Calculated properties

HSE06 hybrid DFT run on interstitial Ge near the interface of HfO2/SiO2 on Si0.75Ge0.25(001) strained to Si, 1.4 Å into the amorphous SiO2 from interface 4, the lower (001) face of Si0.75Ge0.25 against SiO2, bonded to 3 O at charge +2, bonded to 1 H + 1 O + 2 Si at charge 0 (remark: one site in one model; its depth differs with its charge; this method missed its lab check) finished: Fermi-contact term A_iso for Ge-73, atom of highest spin density, q = +1 = 16.4 MHz
HISS run on wurtzite AlN, Hf–vacancy complex (Hf_Al–V_N), overall spin moment 0 μB when the defect charge is +2, 1 μB when it is +1 (remark: the pair isn't bound at some charges; such values missed their lab check) finished: classical (Franck-Condon) emission energy for radiative electron capture at charge +2 = 2.51 eV, E_abs for electron photoemission to the conduction band from q = +1 (vertical) = 4.07 eV, classical (Franck-Condon) emission energy for radiative hole capture at charge +1 = 2.54 eV, E_opt (vertical), hole photoionization to the valence band from charge +2 = 4.11 eV
rev-vdW-DF2 run on pristine Pt(111), ordered monolayer of the phosphonic acid C11H23O3P (R-PO(OH)2 → RPO3H* + ½ H2, R = undec-10-enyl) (remark: not checked against measurements; a small difference, which magnifies errors; at one density or more, includes a rearrangement of the surface) finished: reaction energy per additional molecule as coverage goes from 4.28 to 5.00 nm⁻² (negative if favourable) = -1.6 eV
r2SCAN meta-GGA run on a-GaZnO (Ga:Zn = 2:1), O atom (bonded to 1 Ga and 2 Zn; 2.62 Å from the defect) at interstitial H (charge +1; as a hydroxyl; nearest metals Ga at 2.4 Å, Ga at 2.6 Å, Zn at 2.6 Å, Ga at 2.6 Å and Zn at 3.2 Å) (remark: such values missed their lab check; a learned potential made the glass; the sign means little, as η is near 1) finished: ¹⁷O C_Q = -3.18 MHz, asymmetry parameter η of the electric field gradient tensor = 0.95
r2SCAN+rVV10 run on amorphous phase of As2Se3, reaction Se-Se + HCl → Se-Cl + H-Se of one molecule with one Se-Se bond, one 2.36 Å site chosen for a low transition-state energy, attacked Se having 1 Se and 1 As nearest neighbours, leaving Se having 1 Se and 1 As, at an angle of 99° to the bond (remark: a learned potential made the glass; other bonds change too; the highest of 2 saddles; rough, as the saddle's unstable mode wasn't resolved; a higher saddle may lie on the way) finished: ZPE(TS) − ZPE(free gas) − ZPE(empty glass) = 0.02 eV
HSE06 on r2SCAN geometries run on amorphous In-Ga-Zn-O (In:Ga:Zn = 2:1:3), O atom (bonded to 1 In and 3 Zn at 1.95 to 2.39 Å), sample 3, generated by quenching, no defect introduced (remark: such values missed their lab check; a learned potential made the glass) finished: ¹⁷O C_Q = -2.37 MHz
PBEsol on HSE06 geometries run on baddeleyite (O2Zr), La–Ti complex (La_Zr–Ti_Zr), charge -2, spin 1/2, about C1 symmetry, nucleus: Zr with 7 O at 2.06 to 2.23 Å, 3.27 Å from the atom with the most spin (remark: hardly checked against measurements for such a metal; the isotropic part is numerically unsure by about 3 MHz; the isotropic part lacks core polarization) finished: isotropic component of the ⁹¹Zr hyperfine tensor = -2.62 MHz
LDA + Kubo-Greenwood on PBEsol geometries run on orthorhombic SiTi (#62), randomly placed interstitial O atoms, c = 12.0/100 per lattice site, no phonons, direction-averaged (remark: not checked against measurements; may be somewhat high, as the method gives the perfect crystal a resistivity too; the host has few or slow carriers, so it may be off severalfold; a cell changed shape, which a film might not allow) finished: residual electrical resistivity = 210 micro-ohm cm, specific residual resistivity of the defects ρ_0/c = 18 μΩ cm per % of sites
PBEsol on rescaled r2SCAN geometries run on Ru (P63/mmc), Al-B pair (Al on Ru's site and interstitial B), 96-site supercell (remark: not checked against measurements; the interaction reaches far, so further shells and periodic images may matter; only an order of magnitude, with no vibrational entropy) finished: log10 of the equilibrium association constant K = [XY]/([X][Y]) in dilute solution at 100 °C (pair and free-solute concentrations per host atom) = 2.7, log10 of the equilibrium association constant K = [XY]/([X][Y]) in dilute solution at 400 °C (pair and free-solute concentrations per host atom) = 2.0
r2SCAN-D4/SMD//B3LYP-D4 with no outer waters and a literature proton hydration energy run on aqueous half-reaction [Ce(C5H7O2)(H2O)6]³⁺ + H2O + e⁻ ⇌ [Ce(C5H7O2)(H2O)7]²⁺, ligand, in any protonation state: acetylacetonate (remark: the same calculation in ωB97M-V/SMD missed its lab check; the method's mean absolute error on like measurements is 0.26 V; Ce's f orbital was held fixed, which can move it by several kJ/mol) finished: E°_red (vs. SHE) = 0.98 V
transition-state theory on RPBE with r2SCAN+rVV10's prefactor run on adsorbed Ta monomer on Cu(100) stretched biaxially by 3% (remark: not checked against measurements; the adatom is metastable, as it's lower once it enters or rearranges the surface; functionals disagree on its spin; the prefactor is assumed, and may be tenfold off) finished: exchange frequency per pathway with a surface atom at 25 °C = 1e+10 s⁻¹, exchange frequency per pathway with a surface atom at 100 °C = 3e+10 s⁻¹, exchange frequency per pathway with a surface atom at 250 °C = 1.1e+11 s⁻¹
optB88-vdW//rev-vdW-DF2 run on the reaction AlH3Cl* → AlH2Cl* + H* on Al-terminated D023-ZrAl3(110) (remark: this method puts whole depositions too far uphill) finished: ΔE_r (each adsorbed species calculated separately) = -0.31 eV